Simulation summary

Within HSE, the (100) surface of BaAlSiF (P4/nmm) (8.4 Å film) is found to have an electron affinity of 3.07 eV.